Simulation summary

Neutral H at an interstitial site (Hᵢ) in Nb1 Pt6 Sn1 in P4/mmm (32-atom cell, chemical potentials of the pure elements) was studied in rev-vdW-DF2 (remark: doubtful: it includes the strain energy of another functional's geometry), where its energy of formation equals 0.98 eV. Within PBEsol, neutral C at an interstitial site (Cᵢ) in Ge1 Mg3 Pt12 in P4/mmm (periodic cell with 32 atoms) is found to have a near-Fermi-level density of states (DOS, window half-width ≈ 0.4 eV) of 0.561 states/eV per atom. Within PBEsol, neutral H at an interstitial site (Hᵢ) in S5 Sn4 in I4/m (36-atom host supercell, S-rich regime) is found to have an energy of formation of -0.11 eV. Within r²SCAN, the (010) surface of Ta3Mo in P21/m (6.9 Å film) is found to have a near-Fermi-level density of states (DOS, window half-width ≈ 0.2 eV) of 0.963 states/eV per atom. Rh at the Si position (Rh_Si) in zinc-blende Si₀.₅Ge₀.₅ (1-in-16 replacement) was studied in HSE06 (remark: doubtful: it includes the strain energy of another functional's geometry), where its substitution energy equals 0.95 eV. Neutral antisite Si on the Cu sublattice (Si_Cu) (site 4 of 4) in Cu6 In1 Si1 in Pmm2 (periodic cell with 32 atoms) was studied in r²SCAN, where its mean radial displacement of the defect's first coordination shell (positive outward) equals 0.051 Å and its largest atomic shift in the host crystal equals 0.349 Å. Within r²SCAN, a (001)-oriented Ca1 Mg4 Pd2 surface in P4₂/mnm (film thickness 8.8 Å) is found to have an E_surf of 0.97 J m-2. Pb at the Ag position (Pb_Ag) in Ag1 In1 Sn2 in P4/mmm (1-in-9 replacement) was studied in HSE06, where its substitution energy equals 0.32 eV. Within rSCAN, Bi6 Mo1 O12 in R3̄ (remark: doubtful: it includes the strain energy of another functional's geometry) is found to have a formation enthalpy of -1.54 eV per atom. Se10 Sn1 Zr4 in C2/m was studied in r2SCAN+D3(BJ), where its calculated direct band gap equals 0.911 eV. Within PBEsol, a (001)-oriented B20 nickel monosilicide surface in P2₁3 (film thickness 8.9 Å) is found to have an E_surf of 1.09 J m-2. Within r²SCAN, C at the Sb position (C_Sb) in chalcopyrite-type zinc tin antimonide (1-in-16 replacement) (remark: doubtful: the k-mesh, or the interpolation on it, may be too coarse) is found to have an a-axis lattice constant of 6.261 Å and a c lattice constant of 12.27 Å. a (100)-oriented beta-YF3-type gadolinium fluoride surface (film thickness 9.8 Å) was studied in HSEsol, where its magnetic moment equals 1.75 μ_B/atom. A (010)-oriented slab of Al1 Ga2 Ru3 (~13 Å thick ({110} of the parent cubic lattice), outermost Ga replaced by Ge) was studied in PBEsol, where its calculated band gap Eg equals 0.00 eV. Mo at the Zn position (Mo_Zn) in N6 Zn1 in C2 (12.5% Mo doping) was studied in DD-r2SCANH, where its calculated maximum gap around the Fermi energy equals 3.923 eV, its calculated gap between the highest occupied and lowest unoccupied levels equals 3.923 eV and its total magnetization of the cell equals 2 μ_B. Within HSE06, a (001)-oriented Nb1 Sn1 Zr1 surface in I4/mmm (film thickness 15.4 Å) (remark: doubtful: it includes the strain energy of another functional's geometry) is found to have an E_surf of 1.33 J m-2. Within HSE06, a neutral Cu-on-Te antisite in CaLaCuSe2Te in Cmcm (36-atom cell) is found to have a calculated maximum gap around the Fermi energy of 1.419 eV and a calculated gap between the highest occupied and lowest unoccupied levels of 0.000 eV. a (001)-oriented NaCl-type cerium monoxide surface (film thickness 7.4 Å) was studied in HSE03, where its near-Fermi-level density of states (DOS, window half-width ≈ 0.2 eV) equals 0.913 states/eV per atom. Within vdW-DF-cx, Cu1 La1 P1 in Cmcm is found to have a calculated band gap Eg of 0.00 eV. The (100) surface of V8Mo in I4/mmm (8.9 Å film) was studied in SevenNet-0 (machine-learned potential), where its E_surf equals 3.00 J m-2. Within GFN1-xTB (tight binding), As at the Si position (As_Si) (next to 1 C) in C1 Si3 in P3̄m1 (4.17% As doping) is found to have a near-Fermi-level density of states (DOS, window half-width ≈ 0.4 eV) of 0.242 states/eV per atom. Within HSE06, a (100)-oriented silver gallium sulfide surface in Pmn2₁ (film thickness 5.8 Å) is found to have an E_surf of 0.24 J m-2. Within LDA, a sheet of NbCr2Se6 is found to have a near-Fermi-level density of states (DOS, window half-width ≈ 0.4 eV) of 0.628 states/eV per atom, a spin polarisation in the vicinity of the Fermi level of 32.34 % and a largest local spin magnetic moment μ_spin of 2.189 μ_B. Within r²SCAN, InAlP2 in Cm is found to have a formation enthalpy of -0.54 eV per atom. Within r2SCAN+SOC, Ge2 N1 Sc2 Ti2 in I4/mmm (remark: doubtful: it includes the strain energy of another functional's geometry) is found to have a formation enthalpy of -1.20 eV per atom. Within r2SCAN+D3(BJ), a neutral vacancy on the Ga sublattice (V_Ga) (site 3 of 3) in As2 B1 Ga3 N2 in Cm (32-atom cell, chemical potentials of the pure elements) is found to have an energy of formation of 1.09 eV. Within HSE06, Au at the Pd position (Au_Pd) in Pd2 Pt5 Y1 in Pbam (1-in-8 replacement) is found to have a near-Fermi-level density of states (DOS, window half-width ≈ 0.4 eV) of 0.641 states/eV per atom. LaGaAl2O6 in P-1 was studied in r²SCAN (remark: doubtful), where its harmonic mean of the directional hole effective masses equals 1.228 mₑ. Within PBEsol, a (100)-oriented Fe2 La2 O3 S2 surface in I4/mmm (film thickness 3.9 Å) is found to have a largest local spin magnetic moment μ_spin of 3.233 μ_B. Within PBEsol, a neutral Si vacancy (next to 1 Pd, 6 Ru and 2 Zr) in Zr2Ru3PdSi3 in Amm2 (36-atom cell) is found to have a near-Fermi-level density of states (DOS, window half-width ≈ 0.4 eV) of 0.559 states/eV per atom. Within r²SCAN, Ni1 O6 Sr2 Ta1 in I4/m is found to have a near-Fermi-level density of states (DOS, window half-width ≈ 0.4 eV) of 0.114 states/eV per atom, a spin polarisation in the vicinity of the Fermi level of 94.31 % and a largest local spin magnetic moment μ_spin of 0.962 μ_B. Within mBEEF, Co3 Ge4 Ni1 Zr4 in I4̄2m (remark: doubtful) is found to have a magnetic moment of 0.12 μ_B/atom.